crystal, space group, system, theory, work function [eV]
ScTiOs2, Fm-3m, (221) surface, PBEsol, 4.00
LiCuSi(210) slab, Pnma, -, PBEsol, 3.13
Nb₃C(210) slab, Pmmn, -, r2SCAN, 3.94
Sc₃B₄O(011̄8) slab, R3̄m, -, r2SCAN, 3.34
Fe₅SiB₂(102) slab, I4/mcm, -, r2SCAN, 4.67
Sc2PdGa8, P4/mmm, (112) surface, r2SCAN, 4.30
TaCrGe(101̄1) slab, P6̄2m, NM calculation, PBEsol, 3.98
Ta₄Nb₂C₅(131) slab, C2/m, -, r2SCAN, 3.62
Ca₃Sc₄O₈(100) slab, P4₃32, -, r2SCAN, 2.81
MoB-type WB(112) slab, -, -, r2SCAN, 4.78
TiTaRu₂(211) slab, Fm3̄m, -, PBEsol, 4.04
Sc₂Cd₂O(104) slab, P4/nmm, -, r2SCAN+rVV10, 3.79